DFT results

- α-cristobalite SiO2(101) with 4.9 single silanols per nm², band of the umbrella of CH3 bonded to N (mixed with the antisymmetric deformation of CH3 bonded to N; 6 modes per cell) at the reacting site after the step B-O-H* + Hf(NMe2)4 → B-O-Hf(NMe2)3* + HNMe2 (earlier: BCl3 binds at O-H and loses Cl as HCl, then H2O replaces the grafted group's Cl with OH, releasing HCl (twice)), 1.6 nm² cell: rev-vdW-DF2 (remark: not checked against measurements; the product may have lower forms) I_IR per cell (E ⊥ surface) 3.8 km/mol
- Si(001)-(2×1) surface terminated with hydrogen except at the reaction site, band of the Si-Cl stretch of Cl bonded to Si (one mode per cell) at the reacting site after the step BCl3(g) → BCl2* + Cl* (at the two atoms of one dimer (bare Si and bare Si)), cell area 2.4 nm²: r²SCAN+rVV10 (remark: not checked against measurements; the product may have lower forms) I_IR per cell (E ⊥ surface) 18 km/mol
- OH-covered monoclinic HfO2(-111) (2.3 terminal OH nm⁻², 2.3 bridging OH nm⁻²), band of the antisymmetric deformation of CH3 bonded to Al and Hf (the higher in wavenumber of 2 such; one mode per cell) at the reacting site after the step O-H* + AlMe3 → O-AlMe2* + CH4, cell area 1.3 nm²: rev-vdW-DF2 (remark: not checked against measurements; the product may have lower forms) I_IR per cell (E ⊥ surface) 0.0 km/mol
- pristine Ru(0001) slab, band of the symmetric C-H stretch of CH3 bonded to N (one mode per cell) at the reacting site after the step NMe2* → NMe* + CH3* (earlier: NMe2 is adsorbed alone), cell area 1.0 nm²: r²SCAN+rVV10 (remark: not checked against measurements; the product may have lower forms) I_IR per cell (E ⊥ surface) 13 km/mol
- β-Si3N4(0001) with 6.0 NH2 and 6.0 NH per nm², band of the antisymmetric C-H stretch of CH3 bonded to N (the lower in wavenumber of 2 such; 4 modes per cell) at the reacting site before the step N-Hf(NH2)(NMe2)2* + NH3 → N-Hf(NH2)2(NMe2)* + HNMe2 (earlier: Hf(NMe2)4 binds at N-H and loses NMe2 as HNMe2, then NH3 replaces the grafted group's NMe2 with NH2, releasing HNMe2), 1.5 nm² cell: rev-vdW-DF2 (remark: not checked against measurements) I_IR per cell (E ⊥ surface) 120 km/mol